Calculated properties

compound; space group; method; remark; ΔE (vs. Cmcm phase) [meV/atom]
InTe2; P6_3/mmc, no. 194; DFT (LDA); doubtful: it includes the strain energy of another functional's geometry; 130.9